Computed values

Formula; Symmetry; Method; Unscreened Drude plasma frequency ħω_p [eV]; Lowest principal unscreened plasma frequency [eV]; Energy of the lowest plasmon mode [eV]; Plasmonic quality factor −ε_1/ε_2 at 633 nm; Solar-weighted absorptance of an optically thick sample [%]; Luminous transmittance T_lum for a 10 nm thin film [%]
Zn10Ag2Sr; Fmmm, orthorhombic; DFT-r2SCAN; 6.06; 5.23; 10.46; 1.0; 22; 21